DFT results

When the recoil ejection of O from the surface of α-quartz SiO2(0001) with 9.7 geminal silanols per nm² (T = 0 K, cell area A = 1.44 nm², outward recoil ⊥ surface, O bound to 2 substrate Si atoms, height −1.51 Å relative to the topmost atom) is calculated with r2SCAN molecular dynamics (remark: not checked against measurements), the minimum recoil energy for ejection is 12.6 eV and the threshold recoil energy divided by the unrelaxed removal energy is 1.31.

When C substituting for Si at the (113) twin boundary in C54 TiSi2 (one solute atom per 0.72 nm², with a the shortest axis and c the longest) is calculated with DFT-r2SCAN (remark: not checked against measurements; the fracture surfaces are metastable), the Rice-Wang change in cleavage work per impurity atom (negative when embrittling), impurity at its minimum-energy site on either cleaved surface is -0.75 eV, the ΔW_sep (solute at its lowest-energy fracture-surface site) is -0.17 J/m^2 and the E_seg^FS (substitutional in bulk TiSi2 → lowest-energy site on either fracture surface, negative = bound) is -2.57 eV.

When the gas-phase ion-pair formation e⁻ + RuEt(CO) → Ru(CO)⁻ + C2H5⁺ + e⁻ is calculated with CCSD(T)//ωB97X-D3(BJ) (remark: not checked against measurements; spin-contaminated), the thermochemical reaction threshold ΔE(0 K) is 9.33 eV.

We ran BEEF-vdW on rev-vdW-DF2 geometries on an ordered monolayer of the phosphonic acid C12H27O3P (R-PO(OH)2 → RPO3* + H2, R = dodecyl) on bare W(110) substrate (4.04 × 10¹⁴ molecules/cm², 2 per cell) (remark: this kind of calculation missed its lab check; such changes were mostly too negative) and found that its coating-induced work function change is -1.57 eV.

When Si(i)–B(Si) in c-Si (charge 0, spin 1/2, about Cs symmetry, nucleus: Si with 4 Si at 2.32 to 2.38 Å, 4.58 Å from the atom with the most spin) is calculated with DD-PBE0 on HSE06 geometries (remark: this charge is never the stable one; rough, as it's sensitive to the k-mesh; the isotropic part lacks core polarization), the Fermi-contact hyperfine coupling a for silicon-29 is -2.67 MHz and the axial component b of the ²⁹Si hyperfine tensor (A∥ = a + 2b) is -3.02 MHz.

We ran B2GP-PLYP-D3(BJ)//ωB97X-D3(BJ) on gaseous GaF2Br (name: bromodifluorogallium) and found that its VIE is 11.87 eV.

We ran LAK on r2SCAN geometries on an In atom (bonded to 6 O; 3.63 Å from the defect) at an O vacancy holding one H (charge -1; as H on metal; the missing O was bonded to 1 In and 2 Ga; nearest metals Ga at 2.0 Å, In at 2.1 Å, Ga at 2.2 Å, Ga at 2.6 Å and Ga at 3.4 Å) in a-InGaZnO (In:Ga:Zn = 2:3:1) (remark: such values missed their lab check, which had only other elements; a learned potential made the glass; it may ionize in a larger cell; metals trap two of the electrons, and in HSE06 such forms are almost never as stable as charge +1) and found that its ¹¹⁵In C_Q is -104 MHz.

When a van der Waals stack of 3 GaSe monolayers in AbbA-BccB-CaaC registry (atomic planes listed from the bottom, A/B/C for anions and a/b/c for cations) is calculated with HSE06 on r2SCAN+rVV10 geometries (remark: not checked against measurements), the layer 2 contribution to the CBM (layers counted from the bottom) is 41 % and the layer 3 contribution to the CBM (layers counted from the bottom) is 28 %.

When the gas-phase dissociative electron attachment e⁻ + SnMe3(CF3) → SnMe3 + CF3⁻ is calculated with B2GP-PLYP-D3(BJ)//ωB97X-D3(BJ) (remark: not checked against measurements), the thermochemical reaction threshold ΔE(0 K) is 1.35 eV.

When the gas-phase dissociation ScH(OMe)2⁻ → Sc(OMe)2 + H⁻ is calculated with ωB97M-V//ωB97X-D3(BJ) (remark: not checked against measurements), the ΔE of dissociation at 0 K is 2.66 eV.

When the band of the bend of CH bonded to two C and Ru (mixed with the bend of NH bonded to C and Ru; C-C stretch of CH bonded to two C and Ru; the 4th highest in wavenumber of 7 such; 3 modes per cell) at the reacting site after the step aniline → NHPh* + H* (aniline dissociates at a bond to H) on adsorbate-free Ru(0001) (1.0 nm² surface cell) is calculated with DFT-PBEsol (remark: not checked against measurements; the product may have lower forms), the infrared band strength per cell for out-of-plane polarisation is 0.7 km/mol.

We ran rev-vdW-DF2//r2SCAN+rVV10 on the reaction OH(surface) + 1/2 Br2(g) → Br(surface) + 1/2 O2(g) + 1/2 H2(g) on hydroxylated monoclinic ZrO2(-111), with 4.5 bridging OH per nm², after replacing 0.8 OH per nm² by Br (1.33 nm² supercell) (remark: not checked against measurements) and found that its integral reaction energy at this coverage, averaged from zero coverage is 1.32 eV.

We ran r2SCAN+rVV10 on rev-vdW-DF2 geometries on an ordered monolayer of the phosphonic acid C6H7O3P (R-PO(OH)2 → RPO3* + H2, R = phenyl) on clean TiN(100) surface (3.74 × 10¹⁴ molecules/cm², 1 per cell) (remark: this kind of calculation missed its lab check; such changes were mostly too negative) and found that its coating-induced work function change is 0.57 eV.

When CH3C* on Pt(111) (supercell area of 1.29 nm²) is calculated with rev-vdW-DF2, the surface work function at 9.3 adsorbates/nm² is 3.21 eV, the average net Bader charge on each adsorbate at 9.3 nm^-2 is -0.17 e, the surface work function at 10.1 adsorbates/nm² is 3.09 eV, the average net Bader charge on each adsorbate at 10.1 nm^-2 is -0.17 e, the surface work function at 10.9 adsorbates/nm² is 2.99 eV and the average net Bader charge on each adsorbate at 10.9 nm^-2 is -0.18 e.

We ran HSE06 ΔSCF on r2SCAN geometries on Sn(Ge)–Si(Ge) in alpha-Ge (at the measured lattice, charge 0, atom: Si with 3 Ge at 2.39 Å and 1 Sn at 2.55 Å, part of the defect) (remark: such values missed their lab check; one k-point can split like atoms by about 0.3 eV; the frozen core may make Si's shifts 10 to 20% too large) and found that its Si 2p core-level binding energy shift relative to substitutional Si on the Ge site in charge state 0 is -0.15 eV.

We ran HSE06 on r2SCAN geometries on an H atom (neighbours Ga at 1.58 Å (which has 2 O), Zn at 1.69 Å (3 O); nearest O at 2.22 and 2.42 Å) at an O vacancy holding one H (charge -1; as H on metal; the missing O was bonded to 2 Ga and 1 Zn; nearest metals Ga at 1.3 Å, Ga at 2.0 Å, Zn at 2.1 Å, Ga at 3.1 Å and Ga at 3.3 Å) in amorphous gallium zinc oxide with an atomic Ga:Zn ratio of 2:1 (remark: such values missed their lab check, which had only other elements; a learned potential made the glass; metals trap two of the electrons, and in HSE06 such forms are almost never as stable as charge +1) and found that its ²H quadrupole coupling constant C_Q is 0.093 MHz and its quadrupole asymmetry parameter η is 0.24.

We ran ωB97M-V//r2SCAN+rVV10 on ZnEt2 adsorbed on bare monoclinic HfO2(-111) (associative (non-dissociative) adsorption at 0.76 nm⁻²) (remark: not checked against measurements) and found that its E_ad (negative values indicate attraction to the surface) is -1.65 eV.

We ran collision-limit rate theory on r2SCAN-D4//ωB97X-D3(BJ) on the gas-phase reaction HfCl4 + Si(NH2)(OSiH3)3 → Hf(NHSi(OSiH3)3)Cl3 + HCl (second reactant: a molecular model of an amino group on oxide; surface modeled: silicon oxynitride) (remark: not checked against measurements; no saddle was found, and the real rate may be far lower; the pair has a much lower bound form, so the molecule may stay on the site instead; the new group bends back onto the metal, which a surface may not allow; a second search found a slower path, over a saddle) and found that its log10 of an upper limit on the rate constant (cm³ molecule⁻¹ s⁻¹) at 100 °C in the high-pressure limit is -17.2, its log10 of an upper limit on the rate constant (cm³ molecule⁻¹ s⁻¹) at 200 °C in the high-pressure limit is -16.1, its log10 of an upper limit on the rate constant (cm³ molecule⁻¹ s⁻¹) at 300 °C in the high-pressure limit is -15.4 and its log10 of an upper limit on the rate constant (cm³ molecule⁻¹ s⁻¹) at 400 °C in the high-pressure limit is -14.9.

When the aqueous oxidation of the Ga-N bond of Ga(OH)2(H2O)-NH2 (a cluster model of GaN) by H2O2 (3 further explicit waters, etchant at 1 mol/L, multistep oxidation) is calculated with ωB97M-V/C-PCM//B3LYP-D4 (remark: this method missed its lab check; probably too high, as this functional overestimates saddles with a long O-O bond; includes the metal's uptake of water; the metal may hold too few waters), the G_rel of TS2 (N–O formation, Ga–N and O–O scission, H-transfer, 25 °C, zero at isolated reactants) is 155.3 kJ mol⁻¹.

When substitutional N at the O site in low-density amorphous InGaZnO4 (ρ = 5.24 g/cm³) (O site originally coordinated by Ga (1.82 Å) and two In (2.15 and 2.19 Å)) is calculated with DFT-HSE06 (remark: a learned potential made the glass; not checked against measurements, and a related check on crystals missed; the RPA puts such levels lower in energy; one site in one model), the charge-state transition level (-/+) under the CBM is 0.91 eV.

When the reaction CH3OH* → CH2OH* + H* on Co/Si-terminated CoSi(100) is calculated with RPBE//rev-vdW-DF2 (remark: not checked against measurements), the energy of reaction with all species adsorbed separately is 0.51 eV.

When gaseous WF5(OSiMe3) (name: pentafluoro(trimethylsiloxo)tungsten) is calculated with ωB97M-V//ωB97X-D3(BJ), the change in cation energy upon geometry optimization from the neutral structure is -1.22 eV and the energy of the optimised anion relative to the vertically formed anion is -0.64 eV.

We ran PBE0-D3(BJ)//ωB97X-D3(BJ) on the gas-phase addition of N2H4 to MoOF4 to form Mo(NH2NH)(OH)F4 (remark: not checked against measurements) and found that its 298 K reaction enthalpy is -8.2 kJ mol⁻¹.

We ran PBEsol on r2SCAN geometries on the model's 3 Hf atoms bonded to seven O and one N in the amorphous HfO2 in a stack of amorphous HfO2 sandwiched between TaN(001) electrodes (remark: atoms' shifts narrowly missed their lab check; one small model of the interface; the shift's zero is unsure by a few tenths of an eV; the frozen core made Hf's shifts 21% too large in test molecules) and found that its average Hf 4f binding energy shift without final-state screening, with zero at the mean line in amorphous HfO2 at a distance of 3 to 5.5 Å from the metal is 0.01 eV, its lowest initial-state Hf 4f chemical shift referenced to the mean peak position in amorphous HfO2 between 3 and 5.5 Å from the metal is -0.41 eV and its Hf 4f ΔBE (initial state, max) vs. the a-HfO2 average at 3–5.5 Å from the metal is 0.34 eV.

We ran rev-vdW-DF2 on the acetylacetonate species Rh(C2H4)(acac) adsorbed on the (111) face of rhodium (acac: acetylacetonate) and found that its Bader charge on the adsorbate (net) is -0.21 e, its Δφ on adsorption at 1.57 nm² per adsorbate is -0.88 eV and its maximum harmonic vibrational wavenumber of the adsorbate is 3032 cm^-1.

When the bcc Mo(110) / Mo-terminated W5Si3-type Mo5Si3(110) junction (stacking from bottom to top, 18:4 coincidence cell, strain ≤ 1.8%, close-packed rows rotated by 7° from one crystal to the next) is calculated with DFT-PBEsol (remark: the same calculation in r2SCAN missed its lab check; an idealized interface), the work of adhesion between bottom Mo and top Mo5Si3 is 4.74 J/m^2.

When tricarbonyl(trimethylenemethane)ruthenium adsorbed on a full inhibitor layer of methanethiol (bound by MeSH → CH3S* + ½ H2; 6.1 per nm²) on bare Cu(111) (1.48 nm² cell) is calculated with r2SCAN+rVV10, the nearest molecule-to-inhibitor H-H distance is 2.21 Å, the height of the precursor Ru atom above the topmost heavy atom of the undisturbed layer is 3.3 Å and the Bader net charge of the adsorbate is -0.01 e.

When rutile-structured TiO2 with 2 gallium substituted for titanium and 1 missing oxygen atom per 8 formula units (most stable configuration found, (110)-oriented film, -2% in-plane biaxial strain, Cm symmetry, axes of the ideal rutile cell, a ≤ b, monodomain, fixed strain, 0 K) is calculated with DFT-PBEsol (remark: the same calculation in r2SCAN+rVV10 missed its lab check; for one orientation of the dopants; the cell is polar, so this may be a frozen ferroelectric's response; undoped rutile TiO2 comes out much too soft), the average static permittivity ⟨ε_s⟩ is 70.5, the out-of-plane static κ is 132, the a-axis static dielectric constant is 87.0, the zero-frequency dielectric constant for E ∥ b is 87.0 and the c-axis static dielectric constant is 37.4.

We ran ωB97M-V//ωB97X-D3(BJ) on the reaction CH2FCN(g) + e⁻ → CH2F⁺(g) + CN⁻(g) + e⁻ (parent molecule: fluoroacetonitrile) (remark: not checked against measurements) and found that its thermochemical reaction threshold ΔE(0 K) is 9.98 eV.

When the reaction MoOF(g) → MoF(g) + O(g) is calculated with ωB97M-V//ωB97X-D3(BJ) (remark: not checked against measurements), the bond dissociation energy D_0 is 6.32 eV.

We ran ωB97M-V//ωB97X-D3(BJ) on the unimolecular decomposition of the free AuCl cation to Cl + Au⁺ (remark: not checked against measurements; includes a large, rough spin-orbit shift) and found that its ΔE of dissociation at 0 K is 1.59 eV.

We ran HSE06 (relaxed in HSE06) on fluorine incorporated in place of oxygen in an amorphous oxide of In, Ga and Zn in the atomic ratio 1:3:2 (O site originally coordinated by Ga (1.85 Å) and two In (2.09 and 2.09 Å)) (remark: a learned potential made the glass; not checked against measurements; one site in one model) and found that its charge-state transition level (-/+) under the CBM is -0.18 eV.